Simulation summary

formula & symmetry & case & method & remark & result \\
\hline
amorphous InGaZnO_x (In/Ga/Zn molar ratio 3/2/1) & - & In atom (neighbours O at 2.10, 2.11, 2.12, 2.14 and 2.23 Å; nearest metal Ga at 3.05 Å; 2.47 Å from the defect) at interstitial H (charge 0; as H on metal; nearest metals Ga at 1.9 Å, In at 2.4 Å, In at 2.5 Å, In at 2.6 Å and Ga at 2.9 Å) & HSE06 on r²SCAN geometries & a learned potential made the glass; this method's Ga and In couplings were 30 to 70% too small in two measured radicals; the isotropic part lacks core polarization; this form is never the stable one in HSE06 & isotropic hyperfine constant A$_{iso}$ of ¹¹⁵In -133 MHz; smallest-magnitude eigenvalue of the In-115 hyperfine matrix -131 MHz; intermediate-magnitude principal value of the ¹¹⁵In hyperfine tensor -133 MHz; ¹¹⁵In A-tensor principal value (largest by absolute value) -135 MHz \\
monoclinic HfO2 & P21/c & Ir on Hf's site, net spin 1 μB at charge -2 and 0 μB at charge -3 & DFT (r2SCAN) & one charge is never the lowest (negative U); this method missed its lab check & (2-/3-) charge transition level above the VBM 3.29 eV; (2-/3-) charge transition level below the CBM 1.30 eV \\
amorphous InGaZnO_x (In/Ga/Zn molar ratio 4/1/1) & - & In atom (bonded to 5 O; to 6 O without the defect; 2.49 Å from the defect) at interstitial H (charge -1; as a hydroxyl; nearest metals In at 2.4 Å, Zn at 2.5 Å, In at 2.5 Å, In at 2.8 Å and In at 2.9 Å) & DFT (r2SCAN) & not checked against measurements; a learned potential made the glass; metals trap two of the electrons, and in HSE06 such forms are almost never as stable as charge +1; includes a lasting rearrangement of the glass; without the cell's charged background, about 0.2 eV higher per unit of positive charge; with the core hole its sign may differ & In 1s BE shift (initial state only) vs. mean In BE of the defect-free film -0.17 eV; In 1s binding energy shift in the initial-state approximation, relative to the same atom without the defect -0.36 eV \\
O-vacancy defect near the interface of an amorphous HfO$_2$ film on amorphous Al$_2$O$_3$ & - & 0.9 Å into the amorphous HfO2 from interface 1, total charge +2, reaction: H in the O vacancy + H on a nearby anion → the vacancy + H2 & r²SCAN + harmonic transition-state theory & one path at one site in one model; may include a change elsewhere in the stack; the products have a lower arrangement; only H's modes are counted, with one too many at the saddle; no tunnelling; not checked against measurements & reverse-rate isotope ratio, H over D, at T = 125 °C 1.4; reverse-rate isotope ratio, H over D, at T = 400 °C 1.3 \\
diamond cubic Si & - & Au-N pair ($\mathrm{Au_{Si}}$–$\mathrm{N_{Si}}$), charge +1, spin 1/2, about C1 symmetry, nucleus: Au with 3 Si at 2.42 to 2.44 Å, part of the defect, 2.42 Å from the atom with the most spin & DD-PBE0 on HSE06 geometries & transition-metal guests' couplings missed their lab check; the orbital term is left out, and may be large & ¹⁹⁷Au Fermi contact term a$_{iso}$ -36.6 MHz; ¹⁹⁷Au hyperfine anisotropy parameter (A$_∥$ − a$_{iso}$)/2 17.5 MHz \\
Ni$_2$Si & Pnma & F interstitial ($\mathrm{F_{i}}$) & LAK + defect scattering theory & not checked against measurements & Tr(Δρ$_0$)/(3c) (c → 0) 24.6 μΩ cm per at.% \\
gas-phase reaction VO(NEtMe)3 → VO(NEtMe)2 + NEtMe & - & - & a collision-limit estimate on r²SCAN-D4//PBE0-D3(BJ) & not checked against measurements & common logarithm of an upper bound on the high-pressure-limit rate constant in s⁻¹ at 200 °C -10.2; common logarithm of an upper bound on the high-pressure-limit rate constant in s⁻¹ at 300 °C -4.7; common logarithm of an upper bound on the high-pressure-limit rate constant in s⁻¹ at 400 °C -0.9 \\
V_O in a-InGaZnO$_4$ & - & simulation cell of 168 atoms, sample ID 4, Fermi level at the conduction band bottom, energies vs. ½O$_2$ & HSE06 (relaxed in HSE06) & a learned potential made the glass; not checked against measurements & E$_f$ + E$_m$ (lowest formation energy, long-range migration barrier), q = +2 3.85 eV \\